[rev-vdW-DF2//r2SCAN+rVV10] amorphous SiO2 with 4.1 OH/nm², reaction O-H* + HfCl4 → O-HfCl3* + HCl at a full inhibitor layer of (3-aminopropyl)triethoxysilane (bound by APTES + H* → SiC7H18NO2* + C2H6O; 1.4 per nm²), A = 1.45 nm² per cell (remark: not checked against measurements; from a constrained structure, not a true saddle; one patch of a glass that a learned potential made; the products lie above the transition state; the slab has a lower form): apparent barrier (transition state vs. separated reactants) = -0.49 eV, inhibitor-induced shift in transition-state energy (inhibited minus uninhibited surface, each at its best site) = -0.02 eV
[rev-vdW-DF2//r2SCAN+rVV10] bare Cu(111), reaction Ru(EtCp)2 → C14H17Ru* + H* (by C-H scission; Ru(EtCp)2 = bis(ethylcyclopentadienyl)ruthenium) at a full inhibitor layer of methanethiol (bound by MeSH → CH3S* + ½ H2; 6.1 per nm²), less one molecule per cell,, 1.48 nm² cell (remark: not checked against measurements; an unconfirmed saddle; the inhibitors move aside, over an unknown barrier): apparent barrier (transition state vs. separated reactants) = 1.26 eV, barrier height measured from the adsorbed state = 1.98 eV, inhibitor-induced shift in transition-state energy (inhibited minus uninhibited surface, each at its best site) = 0.92 eV
[PBE0-D3(BJ) on r2SCAN+rVV10 geometries] amorphous HfO2, reaction Hf-O + H2O → Hf-OH + H-O of one molecule with one Hf-O bond, at one 2.2 Å bond picked as typical, with the attacked Hf bonded to 6 O, and the leaving O to 4 Hf at angles of 99°, 102° and 105° to the bond (remark: barely checked against measurements; a learned potential made the glass; other bonds change too; probably about 0.2 eV too low, to judge by coupled cluster on molecules; the search is unsure in glasses with a metal; the attacked bond doesn't fully break; a higher saddle may lie on the way): saddle-point energy (isolated molecule + pristine glass taken as zero) = 1.92 eV
[r2SCAN+rVV10] clean Ru(0001), reaction [C5H6O2]H* + RuCp2 → [C5H6O2]Ru(C5H5)* + CpH (RuCp2 = bis(cyclopentadienyl)ruthenium) at a full inhibitor layer of acetylacetone (enol) (bound by Hacac → C5H7O2* + ½ H2; 2.5 per nm²), less one molecule per cell,, A = 1.57 nm² per cell (remark: not checked against measurements; from a constrained structure, not a true saddle): apparent barrier (transition state vs. separated reactants) = 0.28 eV, barrier height measured from the adsorbed state = 1.15 eV
[ωB97M-V//r2SCAN+rVV10] amorphous Al2O3 with 7.2 OH/nm², reaction [CH3O3S]* + MoO2Cl2 → Cl* + [CH3O3S]MoO2Cl at a full inhibitor layer of methanesulfonic acid (bound by MeSO3H + OH* → CH3SO3* + H2O; 3.6 per nm²), A = 1.11 nm² per cell (remark: not checked against measurements; from a constrained structure, not a true saddle; one patch of a glass that a learned potential made; the slab has a lower form; the true top may be higher): apparent barrier (transition state vs. separated reactants) = 0.03 eV, barrier height measured from the adsorbed state = 1.01 eV
[r2SCAN+rVV10] clean W(110), reaction Ru(tmm)(CO)3 → C7H5O3Ru* + H* (by C-H scission; Ru(tmm)(CO)3 = tricarbonyl(trimethylenemethane)ruthenium) at a full inhibitor layer of acetic acid (bound by AcOH → C2H3O2* + ½ H2; 7.4 per nm²), A = 1.48 nm² per cell (remark: not checked against measurements; from a constrained structure, not a true saddle; the inhibitors move aside, over an unknown barrier): apparent barrier (transition state vs. separated reactants) = 4.80 eV, barrier height measured from the adsorbed state = 5.20 eV, inhibitor-induced shift in transition-state energy (inhibited minus uninhibited surface, each at its best site) = 10.58 eV
[r2SCAN+rVV10] NH2/NH-terminated amorphous Si3N4 (4.3 NH2/nm², 4.3 NH/nm²), reaction N-H* + HfCp2Me2 → N-Hf(C5H5)2Me* + CH4 (HfCp2Me2 = bis(cyclopentadienyl)dimethylhafnium) at a full inhibitor layer of acetic acid (bound by AcOH + NH2* → C2H3O2* + NH3; 4.3 per nm²), less one molecule per cell,, A = 1.16 nm² per cell (remark: not checked against measurements; its edge-sharing tetrahedra may be unusually reactive; one patch of a glass that a learned potential made; the slab has a lower form): apparent barrier (transition state vs. separated reactants) = 0.66 eV, barrier height measured from the adsorbed state = 1.59 eV, inhibitor-induced shift in transition-state energy (inhibited minus uninhibited surface, each at its best site) = 0.60 eV, reaction energy to the adsorbed products, relative to the separated reactants = -1.46 eV, E(separated products) − E(separated reactants) = -1.30 eV
[r2SCAN+rVV10] clean TiN(100) surface, reaction Mo(NtBu)2(NMe2)2 → Mo(NtBu)2(NMe2)* + NMe2* (Mo(NtBu)2(NMe2)2 = bis(tert-butylimido)bis(dimethylamido)molybdenum) at a full inhibitor layer of 3-hexyne (bound by hexyne → C6H9* + ½ H2; 2.8 per nm²), A = 1.78 nm² per cell (remark: not checked against measurements; an unconfirmed saddle; its electronic state is in doubt; the inhibitors move aside, over an unknown barrier): apparent barrier (transition state vs. separated reactants) = 1.44 eV, barrier height measured from the adsorbed state = 2.22 eV, inhibitor-induced shift in transition-state energy (inhibited minus uninhibited surface, each at its best site) = 4.46 eV
[r2SCAN+rVV10] a-SiC:H (42 at.% H, Si40C44H60), reaction Si-Si + H2 → Si-H + H-Si of one molecule with one Si-Si bond, at one representative 2.41 Å bond, attacked Si coordinated to 3 C and 1 Si, leaving Si coordinated to 3 C and 1 Si at 100°, 104° and 118° to that bond (remark: barely checked against measurements; the glass is a bond-switching model; other bonds change too; probably about 0.2 eV too low, to judge by coupled cluster on molecules; the highest of 4 saddles; the search may have missed a lower form): saddle-point energy (isolated molecule + pristine glass taken as zero) = 3.97 eV